Task: estimate the MACE-MPA-0 (machine-learned potential) result for tetragonal intermetallic Ti5Mo4Ir (P4/mmm).
Answer: incompressibility 148 GPa